Task: estimate the r²SCAN result for Li6Pb2O5 (C2/m, no. 12).
Answer: formation energy -1.72 eV/atom

Task: estimate the r²SCAN+U result for CrVBO7 (P1) (no spin).
Answer: formation energy -2.05 eV/atom

Task: estimate the r²SCAN+rVV10 result for BaBiF6 (P1, no. 1).
Answer: formation energy -3.04 eV/atom

Q: What does r²SCAN give for MoOs (Pm-3m, no. 221)?
A: The formation energy is 0.39 eV/atom.